Calculated properties

formula & symmetry & system & method & remark & surface energy [J/m²] \\
\hline
YAgScGaO5 & P31m & (0001) surface & DFT (r2SCAN) & - & 1.3 \\
LuNaP2S6 (0001) & R3 & - & r²SCAN+rVV10 & - & 0.1 \\
LiBa24Sb6I29 & Cm & (010) surface & DFT (r2SCAN) & - & 0.3 \\
Al9Co2La (10-11) & P6/mmm & - & DFT (r2SCAN) & perhaps lowered by a distortion & 0.9 \\